According to LC-ωPBE-D3(BJ)/SMD//B3LYP-D4 with no outer waters, the reduction of [MoO3Cl2(H2O)]²⁻ by e⁻ and H⁺ to [MoOCl2(OH)3]²⁻ in water (remark: the same calculation in ωB97M-V/SMD missed its lab check; the method's mean absolute error on like measurements is 0.44 V) has a standard redox potential (vs. SHE) of 0.26 V. According to rev-vdW-DF2, the N-terminated (10-11) surface of epsilon-phase TaN containing one Sc-on-Ta point defect at a depth of 3.7 Å (remark: this method missed its lab check on pure metals) has a formation energy of substitutional Sc on the Ta site (referenced to the elemental solids) of -1.25 eV. According to RPBE//r²SCAN+rVV10, a neutral P atom on Sb's site in clean InSb (110) facet (A = 1.80 nm² per surface cell) (remark: r2SCAN+rVV10 missed its lab check) has a ΔE_seg(L6→L1, the top layer), negative for favourable segregation of 0.24 eV, a segregation energy from the sixth atomic layer to the second atomic layer, negative if favourable of -0.02 eV, a ΔE_seg(L6→L3), negative for favourable segregation of 0.08 eV and an E_seg, 6th → 4th layer (negative if favorable) of -0.01 eV. At the HSE06 on r²SCAN geometries level, an O atom (bonded to 2 Ga and 1 Zn at 1.82 to 2.06 Å) in Ga-Zn-O in the amorphous phase (Ga:Zn at. ratio 1:1) (non-defective cell, melt-quench realization 4) (remark: such values missed their lab check; a learned potential made the glass) shows an electric quadrupole coupling constant C_Q of the O-17 nucleus of 6.18 MHz. At the HISS level, O-site Se in β-Ga2O3 (oxygen site having 3 gallium neighbours, mean distance 1.91 Å, excess of spin-up over spin-down worth 0 μB at charge +2 and 1 μB at charge +1) (remark: a lower electronic state was found; one charge is never the lowest (negative U); one vibration describes it poorly; such values missed their lab check) shows a Huang–Rhys factor in charge state +2, starting from the geometry of charge state +1 of 48, an accepting-mode phonon energy ħΩ for charge state +2, along the +2/+1 configuration coordinate of 56 meV, a Huang–Rhys factor in charge state +1, starting from the geometry of charge state +2 of 70 and an accepting-mode phonon energy ħΩ for charge state +1, along the +2/+1 configuration coordinate of 33 meV. At the r²SCAN on HSE06 geometries level, an interstitial Ir atom in beta-Si3N4 (space group P6_3/m, no. 176) (charge 0, spin 1/2, about C1 symmetry, nucleus: N with 3 Si at 1.74 to 1.79 Å and 1 Ir at 2.43 Å, 2.43 Å from the atom with the most spin) (remark: in a test radical the isotropic part was over 25% off the all-electron value) shows an isotropic hyperfine parameter A_iso of ¹⁴N of 32.8 MHz and a dipolar hyperfine coupling T of ¹⁴N (A∥ = A_iso + 2T) of 7.25 MHz. At the HSE06 on r²SCAN geometries level, an O atom (bonded to 3 Ga at 1.83 to 2.00 Å) in Ga-Zn-O in the amorphous phase (Ga:Zn at. ratio 5:1) (non-defective cell, melt-quench realization 4) (remark: such values missed their lab check; a learned potential made the glass; the sign means little, as η is near 1) shows an electric quadrupole coupling constant C_Q of the O-17 nucleus of 4.40 MHz. At the PBEsol on HSE06 geometries level, Y on Al's site next to interstitial N in wurtzite AlN (space group P63mc) (charge +2, spin 1/2, about C1 symmetry, nucleus: Al with 4 N at 1.82 to 1.96 Å, 2.79 Å from the atom with the most spin) (remark: the isotropic part lacks core polarization) shows an isotropic ²⁷Al HFCC of 33.4 MHz and a b(²⁷Al) = (A_∥ − A_iso)/2 of 7.45 MHz. At the RPBE on r²SCAN geometries level, interstitial B in amorphous W36Si14N50 (inserted into the largest voids, then relaxed, average over sites) (remark: the same calculation in r2SCAN missed its lab check; a learned potential made the glass; the glass settled further at some sites; single hops understate the barrier to diffusion) shows a minimum single-hop barrier of 1.29 eV and a solution energy at the easiest hop's saddle against bulk B of 1.08 eV. At the optB88-vdW//rev-vdW-DF2 level, the reaction N2H4* → 2 NH2* on Ru(0001) precovered with 1.3 hfac per nm² (1.59 nm² cell, hfac: hexafluoroacetylacetonate) (remark: the same calculation in rev-vdW-DF2 missed its lab check on clean surfaces' barriers; the clean surface's cell may differ in width) shows a ΔΔE_TS (covered − clean, each vs. gas phase) of -0.52 eV. According to r²SCAN+rVV10, the reaction O-Zr(C5H5)(NMe2)2* + H2O → O-Zr(C5H5)(NMe2)(OH)* + HNMe2 (co-reactant's ligand exchange; following O-H* + ZrCp(NMe2)3 → O-Zr(C5H5)(NMe2)2* + HNMe2; the grafted Zr is bonded to one O and one OH of the surface) on hydroxylated (0001) slab of hexagonal La2O3 bearing 10.0 OH per square nanometer of surface (A = 1.20 nm² per surface cell) has a product-state bond length of the newly formed Zr–O bond of 2.13 Å. At the PBEsol level, the band of the symmetric C-H stretch of CH3 bonded to Ga (one mode per cell) at the reacting site after the step AlMe2* → AlMe* + Me* (earlier: AlMe3 monomer dissociates at its bond to Me) on bare amorphous InGaZnO4 (1.2 nm² cell) (remark: not checked against measurements; one small patch, and a learned potential made the glass; the product may have lower forms) shows a per-cell infrared absorption intensity for light polarized normal to the surface of 1.1 km/mol. At the LAK on r²SCAN geometries level, ZnO (P63mc) with Lu on 1.39% of the Zn sites (5.9×10²⁰ cm⁻³) (periodic array of neutral dopants, at the undoped r2SCAN lattice, no spin-orbit coupling) (remark: not checked against measurements) shows a Fermi level relative to the conduction band minimum of 0.825 eV. At the ωB97M-V/SMD//B3LYP-D4 level, the sixth transition state in the aqueous cleavage of the Si-Si bond of SiF3-SiH3 (a cluster model of silicon) by NH2O⁻ (3 further explicit waters, etchant at 1 mol/L, associative path; at this point: H transfer) shows a central Si atomic charge (IAO) of 2.00 e and an IAO charge q(Si) of the leaving atom of -0.08 e. According to HISS, Zn_Hf near the a-HfO2/a-InGa3Zn2O8 interface (1.7 Å from interface 1 into the amorphous HfO2 layer, 6 O neighbours, Fermi level at the valence-band maximum of amorphous InGa3Zn2O8, elemental references hcp Zn and hcp Hf) (remark: one site in one model; not converged with the cell's size; a hybrid's energy for a metal is a doubtful reference; not checked against measurements) has an E_form(q = -1) of 12.04 eV and an E_form(q = -2) of 14.19 eV. At the G0W0@ωB97X-D3(BJ)//ωB97X-D3(BJ) level, gaseous W(CO)4(thf) (name: tetracarbonyl(tetrahydrofuran)tungsten) (remark: not checked against measurements) shows a binding energy of occupied level 25, counted from the highest, with levels of like energy grouped of 26.5 eV, a binding energy of occupied level 26, counted from the highest, with levels of like energy grouped of 32.7 eV, a binding energy of occupied level 27, counted from the highest, with levels of like energy grouped of 33.6 eV and a binding energy of occupied level 28, counted from the highest, with levels of like energy grouped of 33.7 eV. According to ωB97M-V/C-PCM//B3LYP-D4, neutral hydrolysis of the Si–O bond in the Al silicate model cluster Si(OH)3-OAl(OH)2(H2O) in water (model with 3 extra explicit waters, reacting associatively in pure water) (remark: this method missed its lab check; the metal has fewer neighbors than in many solids, so may react far more easily than its film; the metal may hold too few waters; forms with a further bridge, which can be much lower, were left out) has a ΔG‡(25 °C, largest rise from reactants or any earlier minimum) of 76.5 kJ/mol and a log10 k (Eyring, per bond, k in s⁻¹, 25 °C, pure water) of -0.6. At the binary-encounter-Bethe (BEB) theory on Hartree-Fock orbitals with an ωB97M-V threshold level, gaseous SbMe2Ph (name: dimethyl(phenyl)antimony) (remark: not checked against measurements) shows an electron-impact ionization rate constant (Maxwellian EEDF, T_e = 2 eV) of 1.1e-15 m³/s, an electron-impact ionization rate constant (Maxwellian EEDF, T_e = 3 eV) of 7e-15 m³/s, an electron-impact ionization rate constant (Maxwellian EEDF, T_e = 5 eV) of 3.8e-14 m³/s and an electron-impact ionization rate constant (Maxwellian EEDF, T_e = 10 eV) of 1.8e-13 m³/s. At the r²SCAN+rVV10 level, a dangling bond on a Ge atom back-bonded to two Ge and one Si, near the interface between SiO2 and unstrained Si0.25Ge0.75(001) (0.5 Å into the Si0.25Ge0.75 from interface 2, total charge 0, reaction: Ge• + H2O → Ge-OH + H) (remark: one path at one site in one model; the released atom ends up bonded, not free; an end point may not be fully relaxed; the path dips below its end; not checked against measurements) shows a final-state energy relative to the isolated neutral dangling bond and gas-phase H2O of 1.10 eV. At the r2SCAN level, an H atom (neighbours Ga at 1.71 Å (which has 4 O), Ga at 2.00 Å (4 O); nearest O at 2.36 and 2.58 Å) at interstitial H (charge -1; as H on metal; nearest metals Ga at 1.7 Å, Ga at 2.0 Å, In at 3.1 Å, In at 3.1 Å and In at 3.3 Å) in In-Ga-O in the amorphous phase (In:Ga at. ratio 1:1) (remark: such values missed their lab check, which had only other elements; a learned potential made the glass; usually not the lowest form at this charge) shows a quadrupolar coupling C_Q(²H) of 0.039 MHz and a quadrupolar asymmetry parameter η_Q of 0.58. At the r²SCAN on r²SCAN+rVV10 geometries level, a free-standing (101) film of 6 cation layers cut from tetragonal (P42/nmc) ZrO2 (indexed on a 3.6 × 3.6 × 5.2 Å cell, bare, doped with 1 Y for Zr and 1 interstitial H per 45 Å² cell, dopants in the middle layers) (remark: not checked against measurements; the doped film is only metastable) shows a dissolution energy of bixbyite Y2O3 and H2O in the host, releasing monoclinic ZrO2 of 0.159 eV per Y and an absolute difference in vacuum-level step between the doped and undoped films of 0.32 eV. According to HSE06, F on O's site next to P on Si's site in ZrSiO4 (space group I41/amd) (charge +1, spin 1/2, about Cs symmetry, nucleus: Zr with 7 O at 2.11 to 2.27 Å and 1 F at 2.23 Å, 3.53 Å from the atom with the most spin) (remark: this charge is never the stable one) has a ⁹¹Zr quadrupole coupling constant C_Q of -25.3 MHz, an electric field gradient asymmetry parameter of 0.71, a spin density integrated over the atom's Voronoi cell of 0.013 electrons, a s-orbital spin population in the atom's PAW sphere of 0.003 electrons, an integrated p spin density inside the atomic PAW sphere of 0.001 electrons and a d-orbital spin population in the atom's PAW sphere of 0.009 electrons. At the r²SCAN+rVV10 level, a freestanding (100)-oriented Hf0.5Zr0.5O2 thin film 6 cation layers thick, cut from the ferroelectric orthorhombic Pca2_1 phase (polar axis c, Hf and Zr in alternate planes, 1×2 cell, bare, doped with 1 Ge for Hf per 51 Å² cell, dopants in the second cation layer at the face with the lower vacuum level before doping) (remark: not checked against measurements) shows a mean doping-induced bond-vector change in cation layer 1 from the face with the higher pre-doping vacuum level of 0.02 Å, a mean doping-induced bond-vector change in cation layer 2 from the face with the higher pre-doping vacuum level of 0.04 Å, a mean doping-induced bond-vector change in cation layer 3 from the face with the higher pre-doping vacuum level of 0.07 Å, a mean doping-induced bond-vector change in cation layer 4 from the face with the higher pre-doping vacuum level of 0.16 Å, a mean doping-induced bond-vector change in cation layer 5 from the face with the higher pre-doping vacuum level of 0.34 Å and a mean doping-induced bond-vector change in cation layer 6 from the face with the higher pre-doping vacuum level of 0.30 Å. According to r2SCAN, missing O atom with 2 H atoms added, near the boundary of amorphous HfO2 on amorphous SiO2 (1.2 Å deep in a-HfO2, measured from interface 1) (remark: one site in one model; the same calculation in HSE06 missed its lab check) has a thermodynamic transition level ε(+2/0) relative to the valence band maximum of amorphous HfO2 of 2.59 eV.